Calculations on Na3PtIn3O8 (C2/m) with r2SCAN meta-GGA yield a computed band gap Eg of 1.8 eV.
With DFT (r²SCAN), we obtain for BaFeF4 (Cmc21) (start: r²SCAN) an energy gap Eg of the r²SCAN calculation used as input to G₀W₀ of 1.41 eV.
With r2SCAN meta-GGA, we obtain for the Ta-Ni-Rh compound Ta2Ni3Rh3 (Amm2, #38) a D_calc of 13.22 g/cm³, a formation energy with respect to competing phases of 26 meV/atom, an atomization energy per atom of 6.22 eV per atom and a DOS at the Fermi level of 0.68 per eV per atom.
With HSE06 hybrid DFT, we obtain for low-barium disilicate a computed band gap Eg of 6.6 eV.
Calculations on the nickel vanadium oxide NiVO4 (C2/m, #12) with HSE06 hybrid DFT yield a computed band gap Eg of 1.0 eV.
Calculations on Hf6CoGa2 (P-62m) with DFT (PBEsol) yield a ΔEf of -0.4 eV per atom.
With r²SCAN+U, we obtain for F2 Fe2 O1 Se2 Sr2 (I4/mmm, #139) a max. atomic moment of 3.34 Bohr magnetons, a magnetisation μ0M of 0.00 T and a min(E_non-FM) − EFM of -51 meV per magnetic atom.
With HSE06 hybrid DFT, we obtain for terbium niobate (C2/c, #15) (remark: 4f levels left out) a computed band gap Eg of 5.2 eV.